Simulation summary

crystal & case & functional & remark & maximum Gibbs energy rise from the reactants or any minimum to a later transition state at 25 °C [kJ mol⁻¹] \\
\hline
reaction of the silicon oxynitride model cluster Si(NH$_2$)$_3$-OSiH$_3$ with aqueous HF$_2$⁻ to break the Si–O bond & 3 additional explicit water molecules, 1 M etchant, associative pathway, not the lowest path found & ωB97M-V/SMD//B3LYP-D4 & this method missed its lab check & 93.0 \\